When AgPbTeF [P4/nmm] is calculated with PBEsol, the static dielectric constant is 62.7.

When trigonal Th2NAsO [P3m1, #156] ((0001) biaxial strain, ε = +0.5%) is calculated with r2SCAN, the static dielectric constant is 25.3.

When wurtzite-kesterite copper zinc silicon sulfide ((100) biaxial strain, ε = +1.2%) is calculated with PBEsol, the static dielectric constant is 9.8.

When tetragonal In2Al3P5 [I-4m2, #119] is calculated with PBEsol, the static dielectric constant is 11.8.

We ran PBEsol on CaCdOSe [P63mc] (remark: doubtful) and found that its static dielectric constant is 12.7.

When rhombohedral B7NAs6 [R3, #146] is calculated with PBEsol, the static dielectric constant is 10.4.

When rhombohedral K2PbSnCl6 [R3, #146] is calculated with r2SCAN, the static dielectric constant is 16.4.

We ran r²SCAN+D3(BJ) on tetragonal Na2CsNbO4 [I-42m, #121] (at the lattice parameters of Na2TlNbO4) and found that its static dielectric constant is 6.0.